Simulation summary

Formula & Symmetry & Case & Theory & Remark & Result \\
\hline
Ni at the Σ19 (116)[1-10] symmetric tilt grain boundary in bcc Mo & - & one solute atom per 0.61 nm² & r2SCAN meta-GGA & not checked against measurements & segregation energy to the free surface, referenced to a substitutional solute in bulk Mo, most favourable site on either fracture surface (negative favours segregation) -1.74 eV \\
Si(100) 2×1 with both atoms of every dimer bearing one H & - & etch step (*Si)2Si(OH)2 + H2O(g) + H2O(g) → (*Si)Si(OH)3 + *SiH + H2O(g) (H2O breaking the Si-Si back bond, with a second H2O as the proton's relay; once the site has reacted with 1 H2O), 1.18 nm² supercell & HSE06-D3(BJ)//r2SCAN+rVV10 with a CCSD(T) cluster correction & not checked against measurements & ΔE$_{co}$-ads of the two molecules prior to reaction (negative means binding) -0.95 eV; reaction energy at infinite separation of both reactants and products -0.88 eV; reaction energy from the separated reactants to the adsorbed products, before desorption -1.11 eV; reaction energy of the product desorption step 0.23 eV \\
amorphous InZnO_x (In/Zn = 1/3) & - & Zn atom (neighbours O at 1.90, 1.94, 1.95 and 2.03 Å; nearest metal Zn at 2.92 Å; 4.0 Å from the defect) at an O vacancy holding two H (charge +1; as two H on metals; the missing O was bonded to 1 In and 3 Zn; nearest metals In at 1.9 Å, Zn at 2.1 Å, Zn at 2.2 Å, Zn at 2.4 Å and In at 3.3 Å) & LAK on r2SCAN geometries & a learned potential made the glass; the structure isn't a minimum in HSE06; the isotropic part lacks core polarization; this form is never the stable one in HSE06 & ⁶⁷Zn isotropic hf coupling -11.8 MHz; ⁶⁷Zn hyperfine coupling A$_{xx}$ (smallest-magnitude principal value) -7.5 MHz; intermediate-magnitude principal value of the ⁶⁷Zn hyperfine tensor -12.8 MHz; ⁶⁷Zn hyperfine coupling A$_{zz}$ (largest-magnitude principal value) -15.1 MHz \\
cubic Cu & Fm-3m, cubic & interstitial C atom, most favorable position, C 6-fold coordinated by Cu & r2SCAN meta-GGA & rough, from a coarse k-mesh & trace of the relaxation volume tensor 9.5 Å^3 \\
CHOH* → CH* + OH* on Si-terminated NiSi$_2$(111) & - & - & optB88-vdW//rev-vdW-DF2 & not checked against measurements & ΔE$_{rxn}$ (species adsorbed separately) -1.30 eV \\
the reaction H2O* + O* → 2 OH* on Si-terminated tetragonal MoSi2(112) precovered with 14.5 O per nm² & - & 1.24 nm² cell & RPBE//rev-vdW-DF2 & the surface itself rearranges; the layer rearranges into a lower form than its reference; the layer has a lower arrangement that the search missed; may include a further rebuilding of the surface & activation energy of the reverse reaction from the separately adsorbed products 0.16 eV \\
the reaction CH2C(C)NCHC* → CHC(C)NCHC* + H* on Ni(111) & - & - & harmonic transition-state theory on RPBE//rev-vdW-DF2 & - & log10(k$_1$/s⁻¹), forward step, T = 200 °C 6.5; log10(k$_1$/s⁻¹), forward step, T = 300 °C 7.7; log10(k$_1$/s⁻¹), forward step, T = 400 °C 8.6; log10 of the reverse rate constant in s⁻¹ at 300 °C, per site at unit coverages 8.4 \\
gas-phase reaction Si(nPr)Cl3 → SiHCl3 + propene & - & - & ωB97M(2)//PBE0-D3(BJ) & not checked against measurements & ΔrH(298 K) 139.5 kJ/mol \\
bulk HfF$_4$ crystal & C2/c & etch reaction HfF4(s) + NH3(g) → HfF4(NH3)(g) & RPBE//r2SCAN+rVV10 & only r2SCAN+rVV10 has a lab check's verdict & ΔE$_{overall}$ per atom removed -0.25 eV \\
InGaZnO$_4$ in the amorphous phase & - & O atom (bonded to 1 In, 1 Ga and 1 Zn; 3.76 Å from the defect) at interstitial H (charge -1; as a hydroxyl; nearest metals Zn at 2.5 Å, Ga at 2.7 Å, Zn at 2.7 Å, In at 2.8 Å and Zn at 2.8 Å) & LAK on r2SCAN geometries & such values missed their lab check; a learned potential made the glass; metals trap two of the electrons, and in HSE06 such forms are almost never as stable as charge +1; includes a lasting rearrangement of the glass & ¹⁷O NMR quadrupolar coupling parameter C_Q 5.23 MHz \\
gaseous Zr(NH2) & - & name: amidozirconium & B2GP-PLYP-D3(BJ)//ωB97X-D3(BJ) & a ground state's spin is unsure; spin-contaminated & ΔE$_{el}$(doublet → quartet) 0.27 eV \\
monoclinic HfO$_2$ & - & Ni-for-Hf substitution, charge +2, spin 1, about C1 symmetry, nucleus: O with 3 Hf at 2.06 to 2.12 Å, 4.67 Å from the atom with the most spin & HSE06 hybrid DFT & a lower, rearranged state exists & ¹⁷O principal hyperfine coupling constant (smallest in magnitude) 0.86 MHz; intermediate-magnitude principal value of the ¹⁷O hyperfine tensor 1.10 MHz; ¹⁷O principal hyperfine coupling constant (largest in magnitude) -22.2 MHz; core spin-polarisation contribution to A$_{iso}$(¹⁷O) 6.51 MHz \\
(Gd, Ta) co-doped monoclinic HfO$_2$ (P21/c) with 12.5% Gd and 12.5% Ta on the cation sites & - & σ = 0, single SQS configuration, Hf$_{24}$Gd$_4$Ta$_4$O$_{64}$ & r2SCAN meta-GGA & not checked against measurements & minimum pseudocubic lattice parameter 5.140 Å; intermediate pseudocubic lattice parameter 5.222 Å; largest of the three pseudocubic cell lengths 5.314 Å \\
orthorhombic PdSn$_4$ & Ccce, orthorhombic & at the r2SCAN equilibrium geometry, lattice constants ordered c < a < b & LAK & - & ballistic-limit conductance per cross-sectional area, current crossing the (001) plane 0.364 ×10¹⁵ S/m²; ballistic-limit conductance per cross-sectional area, current crossing the (100) plane 0.374 ×10¹⁵ S/m²; ballistic-limit conductance per cross-sectional area, current crossing the (010) plane 0.322 ×10¹⁵ S/m²; ballistic-limit conductance per cross-sectional area, current crossing the (110) plane 0.375 ×10¹⁵ S/m²; ballistic-limit conductance per cross-sectional area, current crossing the (101) plane 0.365 ×10¹⁵ S/m²; ballistic-limit conductance per cross-sectional area, current crossing the (011) plane 0.372 ×10¹⁵ S/m² \\
reaction Ru(EtCp)(dmpd)* → Ru(CH3C(CH)CHC(CH2)CH3)(EtCp)* + H* on Ru(0001) precovered with 7.5 NH per nm² & - & 1.59 nm² cell, dmpd: 2,4-dimethylpentadienyl & optB88-vdW//rev-vdW-DF2 & the same calculation in rev-vdW-DF2 missed its lab check on clean surfaces' barriers; it binds differently on the clean surface & ΔE$_a$,app (covered − clean), with gas-phase reference states 0.76 eV \\
anatase TiO2 & - & (101) film at -1% biaxial strain, space group C2/m, the ideal anatase cell's axes, single domain at 0 K and fixed strain & DFT-LDA & the same calculation in r2SCAN+rVV10 missed its lab check & ⟨ε$_s$⟩ 43.0; static k value in the film thickness direction 55.0; ε$_s$ along a 57.1; b-axis static dielectric constant 45.4; static dielectric constant along c 26.6 \\
tetragonal TaP & I4$_1$md, tetragonal & free-standing 0.66 nm thick (100) film, 4 monolayers, 300 K, transport along [001] & r2SCAN meta-GGA & not checked against measurements & ballistic conductance per unit width 1.97 G₀/nm; ballistic conductance per unit area 0.229 ×10¹⁵ S/m²; per-area ballistic conductance ratio (G/A)/(G/A)_bulk 9.75; conductivity relative to bulk at the same constant relaxation time 6.85 \\
pristine TiN(100) & - & N atom (bonded to 2 H and C, and to Ti of the surface) of intact adsorbed BuNH2, adsorbed at an areal density of 0.86/nm² & PBEsol ΔSCF on r2SCAN+rVV10 geometries & its lab check passed, but had no case like this; the hole is probably overscreened in this small cell & N 1s core-level binding energy relative to E$_F$ (calibrated against one experimental peak) 400.70 eV; ΔBE(N 1s) vs. the substrate peak 3.26 eV \\
cubic Ge & Fd-3m, cubic & slip by 1/2[1-10] on (111), on the shuffle plane & r2SCAN meta-GGA & not checked against measurements & unstable stacking fault energy γ$_{usf}$ with relaxation only normal to the slip plane 1513 mJ/m²; position of the unstable stacking fault as a fraction of the slip vector (normal relaxation only) 0.5; τ$_{max}$ (relaxed only along the normal) 12.86 GPa \\
adsorbed TiCl$_4$ on clean InP(110) & - & undissociated, 0.68 molecules/nm² & r2SCAN+rVV10 & - & closest bonding distance of adsorbate Cl to surface In 2.67 Å; closest bonding distance of adsorbate Ti to surface P 2.40 Å; largest Δr(Ti–Cl) upon adsorption 0.234 Å \\
zinc blende Al$_{0.75}$Sc$_{0.25}$N with O on 12.5% of the anion sites and compensating vacancies on 4.17% of the cation sites & - & σ = 0, single SQS configuration, Al$_{34}$Sc$_{12}$N$_{42}$O$_6$ & r2SCAN meta-GGA & not checked against measurements & ΔE vs. wurtzite (B4) 112.3 meV per formula unit \\
reaction Hhfac* → hfac* + H* on Ir(111) & - & Hhfac: hexafluoroacetylacetone (enol), hfac: hexafluoroacetylacetonate & optB88-vdW//rev-vdW-DF2 & the same calculation in rev-vdW-DF2 missed its lab check & intrinsic activation energy of the surface step, from the adsorbed reactant 0.69 eV; apparent activation energy relative to the gas-phase reactant -1.04 eV \\
tetragonal CuAl$_2$ & I4/mcm, tetragonal & free-standing 1.35 nm diameter [110] nanowire, wire stoichiometry Al$_{56}$Cu$_{28}$, 84 atoms in the 1D unit cell & PBEsol on rescaled r2SCAN geometries & - & Fermi-level DOS per atom 0.417 states/(eV atom) \\
rutile TiO2 with 6 Sn for Ti in 8 formula units & - & one quasi-random cell, stress-free, space group Cm, the ideal rutile cell's axes a ≤ b & r2SCAN+rVV10 & this method missed its lab check; functionals disagree on whether it's polar; the cell is polar, so this may be a frozen ferroelectric's response; undoped rutile TiO2 comes out much too soft & soft-mode wavenumber along a 52 cm⁻¹; frequency of the soft mode polarized along b 52 cm⁻¹; soft-mode frequency along the c axis 386 cm⁻¹; soft-mode share of the a-axis lattice permittivity 0.73; fraction of the b-axis ionic permittivity due to the soft mode 0.73; relative weight of the soft mode in the phonon part of the permittivity (E ∥ c) 0.81 \\
gas-phase reaction Al(CH$_3$)$_3$ + HI → Al(CH$_3$)$_2$I + CH$_4$ & - & - & transition-state theory with Eckart tunneling on ωB97M-V//ωB97X-D3(BJ) & this method missed its lab check on rates & decadic logarithm of the reaction rate constant in cm³ per molecule per second at 100 °C in the high-pressure limit -14.7; decadic logarithm of the reaction rate constant in cm³ per molecule per second at 200 °C in the high-pressure limit -14.3; decadic logarithm of the reaction rate constant in cm³ per molecule per second at 300 °C in the high-pressure limit -14.0; decadic logarithm of the reaction rate constant in cm³ per molecule per second at 400 °C in the high-pressure limit -13.7 \\
gaseous ZnEt(OMe)⁻ & - & doublet, anion of: ethyl(methoxo)zinc & ωB97X-D3(BJ) & the ion is at best metastable & distance between the central Zn atom and a coordinating C atom 2.036 Å; d(Zn–O) 1.902 Å; C-Zn-O bond angle 120 ° \\
Cl-for-O substitution in amorphous Ga-Zn oxide with 1 Ga to every 5 Zn & - & O site, host d(O–Zn) = 1.90, 1.95, 1.99, 2.06 Å, E$_F$ = E$_{CBM}$, μ = ½E(Cl$_2$) and ½E(O$_2$) & DD-PBE0 & a learned potential made the glass; not checked against measurements; one site in one model; includes a lasting rearrangement of the glass & E$_{form}$, charge state -1 2.40 eV \\
TaN & P-6m2 & randomly placed Al atoms on Ta sites, 11.8 per 100 lattice sites, or 24% of the Ta sites, atoms at rest, averaged over directions & LDA + Kubo-Greenwood on PBEsol geometries & not checked against measurements; unreliable and perhaps mostly an artifact, as the method gives even the perfect crystal a sizable resistivity; the host has few or slow carriers, so it may be off severalfold & residual resistivity ρ$_0$ 394 μΩ cm; ratio of residual resistivity ρ$_0$ to defect content 33 μΩ cm per % of sites \\
gaseous GeCl(NH2)2 & - & name: diamidochlorogermanium & CCSD(T)//ωB97X-D3(BJ) & not checked against measurements & vertical ionization energy 8.27 eV; adiabatic ionization energy (AIE) 6.79 eV; vertical electron affinity 1.57 eV; AEA 2.47 eV; vertical detachment energy (VDE) of the anion 3.57 eV \\
beta′-AuZn & - & - & GGA-PBEsol & not checked against measurements; the lattice has imaginary phonons at 295 K in one or more functionals & resistivity–mean free path product, constant-λ approximation 8.16 ×10⁻¹⁶ Ω m² \\
polar orthorhombic (Pca21) HfO2 with In on 6.25% of the cation sites and Nb on 6.25% of the cation sites & - & stress-free, one quasi-random Hf28In2Nb2O64 cell & r2SCAN meta-GGA & - & direction-averaged clamped-strain static permittivity 22.6; static dielectric constant along the long a axis at fixed strain 19.9; ε$_b$ at fixed strain (static) 24.8; static dielectric constant parallel to the polarization axis c at constant strain 23.2 \\
gas-phase ion-pair formation e⁻ + YEtCl2 → YCl2⁻ + C2H5⁺ + e⁻ & - & - & PBE0-D3(BJ)//ωB97X-D3(BJ) & not checked against measurements & 0 K thermochemical threshold energy 9.51 eV \\